DFT results

At the r²SCAN level, a neutral S vacancy in Mo2SSe3 (P3m1) (24-atom cell, from the pure elements) (remark: doubtful: it includes the strain energy of another functional's geometry) shows a formation energy E_f of 3.2 eV.

At the GGA-PBE level, MoGaSi (P3_212) shows a bulk modulus B of 177 GPa.